beta-TaON in P2_1/c / DFT (r2SCAN) / hole effective mass at 7° from the c* axis: 0.81 mₑ / hole eff. mass (7° from a): 1.8 mₑ / b-axis hole mass m_h,b: 3.9 mₑ